Calculated properties

cobalt (Co) (space group Fm-3m, cubic), Si solute atom at the (111) surface, unreconstructed, with the B step (close-packed, with a triangular microfacet), on the vicinal (332) surface with terraces 11.3 Å wide, one Si per 7.3 Å of step, with Si in place of a top-layer Co atom in the terrace's middle
functional: DFT-PBEsol
local magnetic moment on Si: 0.1 Bohr magnetons

Si3N4/GaN stack with interfaces on the polar GaN faces, N atom (bonded to 3 Si at 1.75 to 1.95 Å; 2.4 Å from the defect's centre; 3.6 Å into the amorphous Si3N4 from the interface at the N face (000-1) of GaN) at interstitial H (charge +1; 1.9 Å into the amorphous Si3N4 from the interface at the N face (000-1) of GaN) in a stack
functional: HSE06 ΔSCF
remark: atoms' shifts narrowly missed their lab check; one small model of the interface
N 1s core-level shift (CLS) referenced to the same atom in the defect-free cell: 0.87 eV

hydroxylated α-Al2O3(0001) surface with 15.3 bridging OH groups per nm², C atom (in C12H29N3Ta; bonded to 2 H, N and C; one of 4 alike) of the adsorbed product of the step O-H* + Ta(NtBu)(NEt2)3 → O-Ta(NtBu)(NEt2)2* + HNEt2, coverage 0.73 per nm²
functional: HSE06 ΔSCF on r2SCAN+rVV10 geometries
remark: its lab check passed, but had no case like this; the product may have lower forms
C 1s core ionization energy (relative to the vacuum level of the surface with no adsorbate, calibrated using one experimental peak): 289.27 eV

4H-silicon carbide, chlorine–oxygen complex (Cl_C–O_i), 4H polytype, charge 0, Cs symmetry
functional: HSE06 at r2SCAN's lattice
average distance between the defect O atom and 2 neighboring Si atoms: 1.688 Å

clean Mo(110) surface, band of the in-plane vibration of H bonded to three Mo (the lower in wavenumber of 2 such; one mode per cell) at the reacting site after the step C5H5* → C5H4* + H* (earlier: Cp is adsorbed alone), 1.1 nm² cell
functional: DFT-PBEsol
remark: such values missed their lab check in r2SCAN+rVV10; the product may have lower forms
harmonic wavenumber: 818 1/cm

low-density a-InGaZnO4 (ρ = 5.53 g/cm³), O atom (bonded to 1 In, 1 Ga and 1 Zn; 3.95 Å from the defect) at an O vacancy with one H 3.2 Å away (charge -1; as H on metal; the missing O was bonded to 3 In and 1 Ga; the metals nearest to the vacant site are Zn at 1.4 Å, In at 1.8 Å, In at 2.3 Å, Ga at 3.0 Å and Ga at 3.5 Å)
functional: DFT-r2SCAN
remark: not checked against measurements; a learned potential made the glass; metals trap two of the electrons, and in HSE06 such forms are almost never as stable as charge +1; includes a lasting rearrangement of the glass; without the cell's charged background, about 0.2 eV higher per unit of positive charge; with the core hole its sign may differ
initial-state O 1s core-level binding energy shift relative to the O average in the defect-free film: 0.20 eV
initial-state oxygen 1s core-electron binding energy minus that of the same atom without the defect: 0.32 eV

orthorhombic (Pca2_1) Hf0.5Zr0.5O2(001) ferroelectric capacitor with Au(110) electrodes at zero bias, 8 cation planes thick, ordered alloy, fcc Au strained to fit the film, abrupt single-domain model, polarization counted from cubic fluorite, at the interface that the polarization points toward
functional: r2SCAN+rVV10
remark: not checked against measurements; the electrode is strained by up to 6.0%; an electrode reconstructed
out-of-plane separation Δz between the film's outermost cations and the electrode's terminating plane: 2.57 Å
corrugation of the electrode plane nearest the film: 0.35 Å
Bader charge summed over the near half of the electrode, per interface area: -2.29 e/nm²
avg. Bader charge, outermost film O: -1.26 e
maximum protrusion of film oxygen beyond the film's outermost cations: 0.41 Å

Mo2C (space group Pbcn), Rh on Mo's site
functional: DFT-r2SCAN
remark: not checked against measurements
defect formation energy of dissolved Rh, chemical potentials fixed by bulk Rh and bulk Mo: 0.90 eV

amorphous indium gallium zinc oxide with an atomic ratio of In:Ga:Zn = 10:1:1, O atom (bonded to 3 In; 3.40 Å from the defect) at an O vacancy (charge 0; the missing O was bonded to 4 In; nearest metals In at 1.7 Å, In at 2.0 Å, In at 2.5 Å, In at 2.9 Å and Zn at 3.7 Å)
functional: DFT-r2SCAN
remark: such values missed their lab check; a learned potential made the glass
C_Q (e²qQ/h) of ¹⁷O: 4.03 MHz
asymmetry parameter of the nuclear quadrupole interaction: 0.10

amorphous indium gallium zinc oxide with an atomic ratio of In:Ga:Zn = 3:1:1, O atom (bonded to 1 In, 1 Ga and 1 Zn at 1.83 to 2.16 Å), defect-free, quenched sample 6
functional: DFT-r2SCAN
remark: such values missed their lab check; a learned potential made the glass
C_Q (e²qQ/h) of ¹⁷O: 2.95 MHz
asymmetry parameter of the nuclear quadrupole interaction: 0.24

Cl-covered monoclinic HfO2(-111), 9.2 Cl atoms/nm², ligand transfer Cl* + HBr → Br* + HCl, which hands Br to a top Hf atom (originally bonded to 4 O and 3 Cl), 1.31 nm² cell
functional: transition-state theory on ωB97M-V//r2SCAN+rVV10
remark: r2SCAN+rVV10 missed its lab check on barriers; a lower path may exist; includes the strain of a crowded layer
log10 of the rate of passing over the activation barrier in s⁻¹ per available site, gas reactant at 1 Torr, 150 °C: -16.2
log10 of the rate of passing over the activation barrier in s⁻¹ per available site, gas reactant at 1 Torr, 250 °C: -12.7
log10 of the rate of passing over the activation barrier in s⁻¹ per available site, gas reactant at 1 Torr, 350 °C: -10.3
log10 of the rate constant (s⁻¹) from the adsorbed state at 150 °C: -9.1
log10 of the rate constant (s⁻¹) from the adsorbed state at 250 °C: -5.2
log10 of the rate constant (s⁻¹) from the adsorbed state at 350 °C: -2.5

zincblende indium(III) phosphide, bismuth on the indium site (BiIn), in its lowest form at each charge
functional: DD-r2SCAN
elastic dipole P at charge +1, Fermi level at the valence band maximum, with Pij = P δij (positive for expansion of the host): 5.8 eV

the aqueous cleavage of the Ga-N bond of GaCl2(H2O)-NH2 (a cluster model of GaN) by HBr, 3 further explicit waters, etchant at 1 mol/L, its parts already together, a path on which the metal first binds the new group
functional: ωB97M-V/SMD//B3LYP-D4
remark: this method missed its lab check; includes the metal's uptake of water; the metal may hold too few waters
Eel(TS1, Ga-Br formation) − Eel(separated reactants): -56.4 kJ/mol
electronic energy of TS2 (Ga-N bond cleavage and H transfer) relative to the separated reactants: -9.2 kJ/mol

P–O hydrolysis of PO(OH)2-OSi(OH)3 (PSG cluster model) in pure water, 3 further explicit waters, in pure water, associative path
functional: ωB97M-V/SMD//B3LYP-D4
remark: this method missed its lab check
electronic energy ΔE of the product complex referenced to the free reactants: -71.8 kJ/mol

BCl3 + SiF2 → BCl2SiClF2 (insertion, gas phase)
functional: ωB97M-V//ωB97X-D3(BJ)
reaction free energy ΔG at 400 °C and 1 bar: -22.3 kJ/mol

a single Ag adatom on bare rutile TiO2(110)
functional: rev-vdW-DF2
remark: the same calculation in r2SCAN+rVV10 missed its lab check on metal adatoms; depends on the slab's thickness
Ead, free-atom reference (negative for exothermic adsorption): -0.828 eV

isolated Bi adatom at a close-packed step edge of W(110)
functional: DFT-PBEsol
remark: the same calculation in r2SCAN+rVV10 missed its lab check on barriers
energy barrier for adatom hops across the upper terrace: 0.585 eV
barrier to adatom hopping along the ascending step edge, on the lower terrace side: 0.428 eV
step-descent barrier by hopping, from the upper step edge: 0.763 eV
step-edge (Ehrlich–Schwoebel) barrier for interlayer hopping, descent saddle minus terrace saddle: 0.447 eV

PtSe2(1L)/In2Te3(1L) stack (polar In2Te3, α-In2Se3 prototype), 2×2 on √3×√3 cells, rotated by 30°, the polar layer strained to fit, the polar layer's dipole towards PtSe2, which lies on its fourfold side
functional: rev-vdW-DF2
remark: not checked against measurements
voltage of the top-side vacuum with respect to the bottom-side vacuum: 0.626 V

TiN(111), with a full layer of NH in the places of the next N, band of the antisymmetric Ti-N stretch of NH bonded to three Ti (mixed with the antisymmetric Ti-N stretch of N bonded to Mo and three Ti; 13 modes per cell) at the reacting site after the step N-H* + MoO2Cl2 → N-MoO2Cl* + HCl, 0.9 nm² cell
functional: r2SCAN+rVV10
remark: not checked against measurements; an idealized termination; the product may have lower forms; less sure, as it couples to atoms that were held
IR intensity per cell with the field normal to the surface: 0.9 km/mol

amorphous indium zinc oxide with an atomic In:Zn ratio of 1:3, H atom (neighbours Zn at 1.63 Å (which has 3 O), Zn at 1.68 Å (4 O); nearest O at 2.45 and 2.77 Å) at interstitial H (charge -1; as H on metal; nearest metals Zn at 1.6 Å, Zn at 1.7 Å, Zn at 2.8 Å, Zn at 3.1 Å and Zn at 3.2 Å)
functional: DFT-r2SCAN
remark: such values missed their lab check, which had only other elements; a learned potential made the glass; usually not the lowest form at this charge; includes a lasting rearrangement of the glass
²H NMR quadrupolar coupling parameter C_Q: 0.082 MHz
asymmetry parameter of the nuclear quadrupole interaction: 0.19

diamond cubic silicon (space group Fd-3m, cubic), bismuth–nitrogen complex (Bi_Si–N_i), in its lowest form at each charge
functional: DD-r2SCAN
relaxation volume ΔV_rel of the 0 charge state: 23.0 Å3
lowest (most negative or least positive) strain derivative of the formation energy among defect orientations, (001) biaxial tension, q = 0: -210 meV/%
max. slope of formation energy vs. (001) biaxial tensile strain across orientational variants of the defect, charge 0: -121 meV/%
strain derivative of the defect formation energy for uniaxial stress along [110] (tensile strain positive), charge state 0, minimum over defect orientations: -142 meV/%
dE_f/dε for uniaxial stress ∥ [110] (ε > 0 in tension, q = 0, max. over orientations): -27 meV/%

amorphous indium zinc oxide with an atomic In:Zn ratio of 1:2, O atom (bonded to 1 In and 3 Zn; 2.60 Å from the defect) at interstitial H (charge -1; as a hydroxyl; nearest metals Zn at 2.5 Å, Zn at 2.7 Å, In at 2.8 Å, Zn at 2.8 Å and In at 3.1 Å)
functional: LAK on r2SCAN geometries
remark: such values missed their lab check; a learned potential made the glass; it may ionize in a larger cell; metals trap two of the electrons, and in HSE06 such forms are almost never as stable as charge +1; includes a lasting rearrangement of the glass
C_Q (e²qQ/h) of ¹⁷O: 4.11 MHz

(110) CuBr, reaction Cu* + Br* + pyridine(g) → Cu vacancy + CuBr(py)(g) (py = pyridine) at a top Cu atom (originally bonded to 3 Br), 1.78 nm² cell
functional: r2SCAN+rVV10
remark: not checked against measurements; the whole slab distorted, so it may not be the real surface
overall reaction energy per removed atom: 0.69 eV

amorphous HfO2 on amorphous InGaZnO4, Hf atom (bonded to 6 O at 1.96 to 2.41 Å; 2.8 Å from the defect's centre; 4.6 Å into the amorphous HfO2 from the interface) at interstitial H (charge +1; 3.3 Å into the amorphous HfO2 from the interface) in a stack
functional: DFT-HSE06
remark: one small model of the interface
ground-state intrinsic atomic orbital (IAO) charge on the hafnium atom: 1.55 e

the reaction HCOOH* → COOH* + H* on Ir(111) precovered with 1.9 (Cp) per nm², 1.61 nm² cell
functional: harmonic transition-state theory on r2SCAN+rVV10//rev-vdW-DF2
remark: the same calculation in rev-vdW-DF2 missed its lab check on clean surfaces' barriers; the layer has a lower arrangement that the search missed; any barrier to entering the layer is left out
log10(sr) at 300 °C, with sr the reactive sticking coefficient without blocking by the layer: -0.6

C (space group Fd-3m), Mg on C's site next to S on C's site, in its lowest form at each charge
functional: DFT-r2SCAN
lowest principal elastic dipole moment at charge 0 (positive sign: defect expands the lattice): 22.9 eV
middle principal value of the elastic dipole tensor Pij at q = 0 (positive = expands the crystal): 58.0 eV
largest eigenvalue of the defect force-dipole tensor at charge 0 (positive when the defect expands the lattice): 58.0 eV

(0001) LaF3, ligand transfer F* + BCl3 → Cl* + BFCl2, which hands Cl to a top La atom (originally bonded to 9 F; already with 1 Cl in place of as many F), 1.33 nm² cell
functional: HSE06-D3(BJ)//r2SCAN+rVV10
remark: not checked against measurements
lowest bound-state energy found, referenced to the separated reactants: -2.13 eV

diffusion of the interstitial N along the coincidence interface of tetragonal MoSi2(110) with Ru(0001), matched at 7:19 surface cells, rotated by 4.2°, Ru strained by 1.6% and 1.3%
functional: RPBE
remark: the same calculation in r2SCAN missed its lab check; an idealized interface
migration energy along [-111]: 1.52 eV
Em (in-plane, ⊥ [-111]): 1.52 eV
minimum migration barrier over directions, relative to the bulk value: 0.65 eV
migration barrier in the easiest direction minus the bulk's, plus the segregation energy: -1.54 eV

unpassivated Ge(100) reconstructed into asymmetric dimers with p(2×2) periodicity, gain peak (mostly the antisymmetric N-C stretch of CH3 bonded to N) in the infrared difference spectrum (after less before, reacting groups only, field normal to the surface, 20 cm-1 line width) of the step SiMe3(NMe2) → SiMe3* + NMe2*, 1.3 nm² cell
functional: r2SCAN+rVV10
remark: not checked against measurements; the product may have lower forms
IR intensity gain per cell, expressed as a single line of equal peak height: 2.3 km/mol

CNH2(ads) → CNH(ads) + H(ads) on Al-terminated D023-ZrAl3(110)
functional: rev-vdW-DF2
remark: not checked against measurements
reaction energy relative to isolated adsorbed species, without coadsorbate interactions: -0.01 eV

amorphous indium gallium zinc oxide with an atomic ratio of In:Ga:Zn = 2:1:2, O atom (neighbours Ga at 1.88 Å (which has 5 O), Zn at 2.04 Å (4 O), In at 2.18 Å (4 O), In at 2.25 Å (6 O); 2.43 Å from the defect) at an O vacancy (charge +2; the missing O was bonded to 2 In and 1 Zn; nearest metals In at 1.7 Å, In at 2.4 Å, Zn at 2.8 Å, Ga at 3.1 Å and Zn at 3.5 Å), 1 eV broadening, energy scale calibrated to ZnO's measured peak
functional: r2SCAN with a full core hole
remark: such values missed their lab check; a learned potential made the glass
O K-edge onset energy (σ = 0.25 Mb): 532.19 eV
O K-edge XAS centroid (528–548 eV): 538.27 eV
O K-edge NEXAFS peak position (1st of 2): 534.6 eV
O K-edge absorption peak energy (2nd of 2 peaks): 537.6 eV

dicobalt hexacarbonyl tert-butylacetylene adsorbed on bare GaAs(110), coverage 0.74 per nm², intact
functional: r2SCAN+rVV10
slab deformation energy: 0.01 eV
adsorbate deformation energy: 0.03 eV
interaction energy of the strained adsorbate and surface in the distortion/interaction analysis: -0.83 eV
nonlocal dispersion contribution to the adsorption energy: -0.62 eV